First-principles data

Formula, Symmetry, Functional, Remark, Result
HgZn3S3Se, P3m1, Stillinger-Weber (force field), -, minimum optical phonon frequency ω_min at the Γ point (imaginary modes negative) 45.31 1/cm
YZr3Al8, R3m, MACE-MPA-0 (machine-learned potential), without LO-TO splitting, maximum zone-center phonon frequency (no LO-TO splitting) 405 1/cm
BaSrPdAg, F-43m, MS-PBEl, -, enthalpy of formation -0.32 eV/atom
NaSr2O6I, Fm-3m, DFT-HSE06, -, calculated density 5.231 g/cm³; nearest-neighbor distance averaged over all atoms 2.095 Å; length of lattice vector a 8.117 Å; average distance from Sr to its 12 nearest neighbors 2.875 Å